DFT results

According to rev-vdW-DF2, the reaction NH3* + Cl* → NH2* + HCl* on Mo(111) (remark: this method missed its lab check; freeing the products takes more than this barrier; a reactant or product has no intact minimum) has an activation barrier with respect to the separately adsorbed reactants of 1.78 eV. At the r²SCAN+rVV10//rev-vdW-DF2 level, hydrogen abstraction from CH3OH* by acac*, yielding CH3O* and Hacac*, on Ru(0001) (Hacac: acetylacetone (enol), acac: acetylacetonate) (remark: the same calculation in rev-vdW-DF2 missed its lab check) shows an activation barrier with respect to the separately adsorbed reactants of 0.16 eV.